Computed values

TiPd2 (space group I4/mmm), Cd substituting for Ti, 11.1% Cd / SOGGA / density of states N(E) averaged over approximately EF ± 0.4 eV: 0.626 states/eV per atom
RhCoZnAl intermetallic (space group F-43m), (110) surface, 4.1 Å film / PBEsol+DMFT / long-time d-shell moment in the paramagnet (maximum over sites): 1.278 μB / highest instantaneous on-site magnetic moment of the d electrons: 1.659 μB / mass enhancement factor: 4.534
Ca2Zn2P3 (calcium zinc phosphide) (space group P-1), P-site As (As_P) (next to 3 Ca and 4 Zn), 1 in 12 / r2SCAN / lattice constant a: 4.051 Å / lattice parameter b: 7.876 Å / cell length c: 9.347 Å / ⟨d⟩ from the doped site to its 7 NNs: 2.695 Å / relative change in mean atomic volume: 0.771 %
calcium pyrovanadate (space group C2/m) / r2SCAN+D3(BJ) / ε∞ (isotropic average): 3.510 / orientationally averaged refractive index in the long-wavelength limit: 1.874
Ca5PdAg4 intermetallic (space group P4/mmm), (101) surface, 14.1 Å film / HSE06 (remark: doubtful: it includes the strain energy of another functional's geometry) / surface energy per unit area: 0.7 J m-2
Pd7CuAs2 (palladium copper arsenide) (space group I4/mmm) / PET-OMAD-S (machine-learned potential) / GH: 48.00 GPa / Young's modulus (Voigt–Reuss–Hill average): 131.2 GPa / C11: 219.9 GPa / C12: 123.6 GPa / C13: 147.2 GPa / C33: 196.9 GPa
In2Ga6Se7S, Te substituting for Se (site 1 of 7) in a sheet, 1 in 14 / r2SCAN / ionisation energy: 6.0 eV
Sr6Rh2Ag intermetallic (space group P-31m), Rh-site Pd (Pd_Rh), 16.7% Pd / SOGGA / density of states N(E) averaged over approximately EF ± 0.4 eV: 0.589 states/eV per atom